Calculated properties

We ran HSE06 on a substitutional boron impurity at the barium site (BBa) in rhombohedral TiBaO3 in R3m (using elemental reference phases for the atomic chemical potentials) (remark: not converged with the cell's size; not checked against measurements) and found that its formation energy in the 0 charge state with the Fermi level at the valence band maximum is 4.03 eV. When the reaction Br* + H* → HBr (ligand's removal by adsorbed hydrogen; following HBr → Br* + H*) on bare Rh(111) surface (cell cross-section 0.99 nm² parallel to the surface) is calculated with r2SCAN+rVV10 (remark: not checked against measurements; r2SCAN+rVV10's magnetism here may be an artefact), the ΔE to the non-interacting products (reaction energy) is 2.54 eV. We ran CCSD(T)//ωB97X-D3(BJ) on gas-phase negative ion formation via e⁻ + WO(NH2) → W(NH2) + O⁻ (remark: not checked against measurements; a ground state's spin is unsure) and found that its thermochemical onset at 0 K is 5.97 eV. We ran transition-state theory on r2SCAN+rVV10 on one Kr atom in hydrogenated amorphous silicon nitride (SiN:H) with 20% H (modelled as Si44N62H26) (at one cell's bottleneck, in a ring of 6 Si and 6 N atoms, centred 0.92 Å from the nearest atom of the undisturbed glass, closest contact Kr to H 2.26 Å) (remark: not checked against measurements; the glass is a bond-switching model; uncertain by an order of magnitude or more; a real film may be far more permeable) and found that its log10 of that cell's dilute-gas permeability in mol/(m s Pa) at 25 °C is -102.1, its log10 of that cell's dilute-gas permeability in mol/(m s Pa) at 200 °C is -69.7 and its log10 of that cell's dilute-gas permeability in mol/(m s Pa) at 400 °C is -53.3. When the reaction C2F3O2* + H* → CF3COOH at a full inhibitor layer of CF3COOH (bound by CF3COOH + NH2* → C2O2F3* + NH3; 3.4 per nm²) on amorphous Si3N4 with 4.3 NH2 and 4.3 NH per nm² (1.16 nm² cell) is calculated with r2SCAN+rVV10 (remark: this method missed its lab check on layers' densities and losses; its edge-sharing tetrahedra may be unusually reactive; one patch of a glass that a learned potential made; the slab has a lower form), the overall reaction energy to the desorbed, non-interacting products is 3.91 eV. We ran ωB97M-V//ωB97X-D3(BJ) on the gas-phase dissociation BMe2(NSi2H6)⁻ → BMe2⁻ + NSi2H6 (remark: not checked against measurements; the ion is at best metastable) and found that its dissociation energy (T = 0 K) is 4.90 eV. When the transition state of the gas-phase reaction HfCl4 + Si(CH3)(OSiH3)3 → Hf(CH3)Cl3 + SiCl(OSiH3)3 (singlet path; second reactant: a molecular model of a methyl; surface modeled: a low-k organosilicate) is calculated with ωB97X-D3(BJ) (remark: another of the model's groups binds in the highest saddle, which may lie too low), the distance between the Hf and Cl atoms of the bond being broken is 2.80 angstrom, the Hf–Cl Mayer BO (bond being broken) is 0.30, the distance between the Si and C atoms of the bond being broken is 2.41 angstrom, the Si–C Mayer BO (bond being broken) is 0.41, the bond-forming Hf···C distance is 2.31 angstrom and the Mayer bond index for the forming Hf-C bond is 0.75. We ran r2SCAN (VASP) on Rh on Ru's site at the intrinsic stacking fault on (111) in Ru in Fm-3m (remark: not checked against measurements) and found that its ΔE_seg (site adjacent to the fault plane, nearest position, negative = segregation favored) is 0.214 eV and its minimum segregation energy among sites near the fault, negative if attractive is -0.019 eV. We ran PBE0-D3(BJ)//ωB97X-D3(BJ) on the gas-phase dissociation BiOCl → BiCl + O (remark: not checked against measurements) and found that its 0 K bond dissociation energy is 3.24 eV. We ran ωB97X-D3(BJ) on the transition state of the gas-phase abstraction Rh(acac)(cod) + OH → Rh(cyclo[CH2CH2CHCHCH2CHCHCH])(acac) + H2O (doublet path; acac: acetylacetonate, cod: 1,5-cyclooctadiene) and found that its distance between the C and H atoms of the bond being broken is 1.36 angstrom, its C–H Mayer BO (bond being broken) is 0.54, its bond-forming O···H distance is 1.27 angstrom and its Mayer bond index for the forming O-H bond is 0.41. We ran PBEsol on Heusler SnCuRh2 (remark: not checked against measurements) and found that its ρ₀λ product (constant mean free path approximation) is 13.5 ×10⁻¹⁶ Ω m². We ran LAK on r2SCAN geometries on an H atom (of a hydroxyl; nearest O at 0.976 and 2.17 Å; its O has In at 2.24 Å (which has 6 O), In at 2.25 Å (6 O), In at 2.26 Å (5 O)) at interstitial H (charge -1; as a hydroxyl; nearest metals In at 2.7 Å, In at 2.8 Å, In at 2.8 Å, Ga at 2.8 Å and Ga at 2.9 Å) in InGaZnO4 (amorphous, low density, 4.75 g/cm³) (remark: such values missed their lab check, which had only other elements; a learned potential made the glass; it may ionize in a larger cell; metals trap two of the electrons, and in HSE06 such forms are almost never as stable as charge +1; includes a lasting rearrangement of the glass) and found that its nuclear quadrupole coupling constant C_Q of ²H is 0.266 MHz and its electric field gradient asymmetry parameter is 0.04.